Simulation summary

a mean-field microkinetic model on rev-vdW-DF2 (worse than guessing on published processes) gives the Ir(MeCp)(COD)/H2O2 process for thermal ALD of Ir on Ir(111) (doses: 10 Pa for 2 s then 100 Pa for 10 s, with 5 s purges, cod: 1,5-cyclooctadiene) (remark: this model missed its lab check; the model has no sink for the precursor's carbon, so any that stays limits growth; etching; that may be false, as this functional puts deposition too far uphill; the outcome rests on a by-product's vapour pressure, which is very unsure; etching may be this functional's error) a net Ir GPC at 400 °C of -5.5 atoms/nm².
a mean-field microkinetic model on RPBE//rev-vdW-DF2 (worse than guessing on published processes) predicts that thermal ALD of IrSi on Si-terminated IrSi(011) (axes b < a < c) from Ir(Me-amd)(CO)2, then SiHCl3, then H2 (doses: 10 Pa for 2 s then 100 Pa for 10 s then 100 Pa for 10 s, with 5 s purges, Me-amd: N,N'-dimethylacetamidinate) (remark: this model missed its lab check; growth from the precursor alone may be false; the precursor already loosens a ligand as it lands; the model has no sink for the precursor's carbon, so any that stays limits growth; no growth of IrSi, with solid C favoured; that may be false, as this functional puts deposition too far uphill; not yet steady) has a net Ir GPC at 100 °C of 0.00 atoms/nm² and a net Si GPC at 100 °C of 0.00 atoms/nm².